DFT results

AlN(10-10), with one NH2 on each top Al and one H on each top N, band of the bend of NH bonded to Al and Si (the higher in wavenumber of 2 such; one mode per cell) at the reacting site after the step N-H* + SiMe3(NMe2) → N-SiMe3* + HNMe2, 0.9 nm² cell / rev-vdW-DF2 (remark: not checked against measurements; the product may have lower forms) / IR intensity per cell with the field normal to the surface 37 km/mol
gaseous Mo(NtBu), name: (tert-butylimido)molybdenum / ωB97X-D3(BJ) (remark: a ground state's spin is unsure) / Hirshfeld charge q(Mo) 0.13 e / Hirshfeld charge on the NtBu ligand -0.13 e / Hirshfeld spin population ρ_spin(Mo) 2.15 / integrated Hirshfeld spin density on the tert-butylimido ligand -0.14
antipolar orthorhombic Pbca HfO₂ with an erbium cation fraction of 18.8% and a compensating oxygen-vacancy concentration of 4.69% of O sites, stress-free, one quasi-random Hf26Er6O61 cell / r2SCAN (remark: not checked against measurements; the polar phase is strongly distorted; a more distorted form of the stress-free antipolar phase is lower) / energy difference from the polar Pca2_1 phase, E − E(Pca2_1) -0.5 meV per formula unit
the gas-phase dissociative ionization e⁻ + SiMeBr → SiMe⁺ + Br + 2 e⁻ / CCSD(T)//ωB97X-D3(BJ) (remark: not checked against measurements) / thermodynamic threshold energy at 0 K 10.82 eV
intermediate in the aqueous cleavage of the Hf-N bond of Hf(OH)3-NHHf(OH)3 (a cluster model of the oxidised surface of a nitride of Hf) by F⁻, 3 further explicit waters, etchant at 1 mol/L, a path on which the metal first binds the new group; at this point: with the bond whole and a new group other than water on the metal / ωB97M-V/SMD//B3LYP-D4 / Wiberg bond index of the Hf–N bond to the leaving group 0.45 / net atomic charge of the hafnium centre from intrinsic atomic orbitals 1.73 e / q_IAO(leaving N) -1.00 e / Wiberg bond index of the newly formed Hf–F bond 0.60
ZnEt2 adsorbed on hydroxylated hexagonal La2O3(0001), with 10.0 OH per nm², coverage 0.83 per nm², intact / r2SCAN+rVV10 (remark: not checked against measurements; one of several forms of this termination; the surface is metastable, as it has a lower form) / adsorption energy E_ads (negative = exothermic) -1.28 eV
MeSH adsorbed on amorphous Si2N2O with 1.7 NH2, 3.4 OH and 3.4 NH per nm², coverage 0.85 per nm², intact / rev-vdW-DF2//r2SCAN+rVV10 (remark: not checked against measurements; one small patch, and a learned potential made the glass; the surface is metastable, as it has a lower form) / adsorption energy E_ads (negative = exothermic) -0.51 eV
GeCl₃(O₂CH) → GeCl₃ + O₂CH (gas phase) / PBE0-D3(BJ)//ωB97X-D3(BJ) (remark: not checked against measurements) / BDE at 0 K 3.57 eV
HfO₂ in the polar orthorhombic Pca2_1 structure with Al replacing 6.25% and Sc replacing 6.25% of the cations, charge-balanced by vacancies on 3.12% of the O sites, stress-free, one quasi-random Hf28Al2Sc2O62 cell / LDA (remark: not checked against measurements; the polar phase is strongly distorted) / average high-frequency dielectric constant ε_∞ 5.01
gas-phase ion-pair formation e⁻ + SnCl3(NMe2) → SnCl2(NMe2)⁺ + Cl⁻ + e⁻ / B2GP-PLYP-D3(BJ)//ωB97X-D3(BJ) (remark: not checked against measurements) / thermodynamic threshold energy at 0 K 7.65 eV
SiH₄ on Si-terminated h-MoSi₂(10-11) / optB88-vdW//rev-vdW-DF2 (remark: the same calculation in rev-vdW-DF2 missed its lab check on binding energies) / harmonic Gibbs free energy of adsorption at 10 Pa and 200 °C 0.63 eV / harmonic Gibbs free energy of adsorption at 10 Pa and 300 °C 0.80 eV / harmonic Gibbs free energy of adsorption at 10 Pa and 400 °C 0.97 eV
dehydrated surface of amorphous SiO₂ bearing strained, exposed Si centers and 1.4 free OH groups per square nanometer, reaction AsH3 → AsH2* + H* (with the H going to the surface's O, opening one of the surface's Si-O bonds), 1.45 nm² cell, gas at 10 Pa / transition-state theory on r2SCAN+rVV10 (remark: this method missed its lab check on sticking probabilities; one patch of a glass that a learned potential made; the slab has a lower form) / lg(r_net / s⁻¹) per site, competing pathways excluded, T = 150 °C -7.1 / lg(r_net / s⁻¹) per site, competing pathways excluded, T = 250 °C -5.5 / lg(r_net / s⁻¹) per site, competing pathways excluded, T = 350 °C -4.4 / lg(r_net / s⁻¹) per site, competing pathways excluded, T = 450 °C -3.8